Computed values

TASK gives HfSn3S7Se (space group R3m) a calculated band gap of 1.5 eV.
HSE06+D3 predicts that monoclinic Mo3 S4 Se2 (space group No. 8) (at 6 GPa) has a calculated band gap of 1.0 eV.
HSE06+D3 predicts that hexagonal B1 F15 O3 Te3 (space group No. 176) ((0001)-plane biaxial strain: -3%) has a calculated band gap of 6.5 eV.
HISS gives orthorhombic Ge1 Mo1 Si2 Ti4 (space group No. 44) ((001)-plane biaxial strain: -2.4%) a calculated band gap of 0.0 eV.
HSE06 predicts that rhombohedral Cd7 S5 Se1 Te1 (space group No. 160) (at 6 GPa) has a calculated band gap of 0.0 eV.
r2SCAN+D3(BJ) gives monoclinic S1 Se1 V1 (space group No. 8) (nonmagnetic calculation) a calculated band gap of 0.0 eV.
HSE06 gives KAlO2 (space group Pbca) (-1.6% biaxial strain in the (001) plane) a calculated band gap of 6.0 eV.
N12-SX gives In3Al3As2Sb4 (space group P3m1) a calculated band gap of 0.3 eV.